Simulation summary

the (001) RuPS surface [P21/c] (terminated by P over S) was studied in r²SCAN, where its work function φ equals 4.96 eV. Within r²SCAN, the (001) Zr8C2N surface [C2/m] (terminated by Zr4C over N) is found to have a work function φ of 4.10 eV.